{"compound": "La₆PSe₂S₃", "space_group": "C2/m, No. 12", "method": "r2SCAN+rVV10", "ΔEf [eV atom⁻¹]": -2.3}
{"compound": "Ni2PtCu", "space_group": "Cmmm", "method": "r2SCAN", "ε2 at 0.5 eV excluding the intraband (Drude) term": 104, "ε2 at 0.75 eV excluding the intraband (Drude) term": 49, "ε2 at 1 eV excluding the intraband (Drude) term": 39, "ε2 at 1.25 eV excluding the intraband (Drude) term": 30, "ε2 at 1.5 eV excluding the intraband (Drude) term": 25, "ε2 at 2 eV excluding the intraband (Drude) term": 18}
{"compound": "Cs₂NpSe₃", "space_group": "C2/m, No. 12", "method": "r2SCAN+rVV10", "hole effective mass along [010] [m0]": 2.7, "mh at 3° to [100] [m0]": 5.6, "hole mass 3° off the ab-plane normal [m0]": 31}
{"compound": "Y(OH)₂I", "space_group": "P2₁/m, No. 11", "method": "r2SCAN+rVV10", "formation energy relative to the convex hull [meV/atom]": 2, "cohesive energy [eV atom⁻¹]": 4.77, "crystal density [g/cm³]": 4.86, "SOC-corrected formation energy [eV atom⁻¹]": -2.070}
{"compound": "SrCu5Ga2", "space_group": "Immm", "method": "r2SCAN", "ε2 at 3 eV excluding the intraband (Drude) term": 6.3, "ε2 at 5 eV excluding the intraband (Drude) term": 6.0}
{"compound": "C₂₆H₂₂N₂O₁₀S₂", "space_group": "P1̄, No. 2", "method": "r2SCAN+rVV10", "elastic stiffness C44 [GPa]": 3.8, "elastic stiffness C55 [GPa]": 11.0, "elastic stiffness C66 [GPa]": 3.7, "elastic stiffness C14 [GPa]": 0.5, "elastic stiffness C15 [GPa]": -2.0, "elastic stiffness C16 [GPa]": -0.4}
{"compound": "Y₄MgPd₅", "space_group": "P4/mmm, No. 123", "method": "r2SCAN", "unscreened Drude plasma energy [eV]": 5.32, "unscreened plasma energy (minimum over polarisation directions) [eV]": 4.59, "energy of the lowest plasmon mode [eV]": 10.42, "plasmonic quality factor −ε1/ε2 at 633 nm": 0.71, "solar absorptance αs (opaque) [%]": 37, "visible light transmission (VLT) through a 10 nm film [%]": 45}
{"compound": "Ac₄NiAl₃O₁₂", "space_group": "I4/mmm, No. 139", "method": "r2SCAN+U", "number of 5f electrons per actinium atom in filled states": 0.4, "band center ε_5f − E_VBM of occupied Ac states [eV]": -2.48, "number of 2p electrons per oxygen atom in filled states": 4.9, "band center ε_2p − E_VBM of occupied O states [eV]": -2.37}
{"compound": "RbLiPuS3", "space_group": "P21/m", "method": "r2SCAN+rVV10", "NV (300 K) [per cm³]": 7.9e+19, "valence-band separation Ev1 − Ev2 within the VBM spin channel [eV]": 0.02, "magnitude of the VBM offset between spin channels [eV]": 0.62}
{"compound": "Ba2MgSe3", "space_group": "Pnma", "method": "r2SCAN+rVV10", "conduction-band effective mass along b [m0]": 0.34, "effective electron mass in the a direction [m0]": 0.50, "electron effective mass along [001] [m0]": 0.67}
{"compound": "Ca₂Ag₅Ga₂", "space_group": "P4/mmm, No. 123", "method": "r2SCAN", "real part of the relative permittivity at 633 nm": -15, "Im(ε) at 633 nm": 12}
{"compound": "Li₃B₇O₁₂", "space_group": "P1̄, No. 2", "method": "r2SCAN", "G [GPa]": 38.8, "elastic modulus [GPa]": 96.9, "Poisson ratio (ν)": 0.25, "crystal density [g/cm³]": 2.32, "bulk modulus (K) [GPa]": 56.7, "universal anisotropic index": 2.8}